1. Cr2FeCo9N3 [P-3m1]: PBEsol mean atomic volume 10.1 Å³ per atom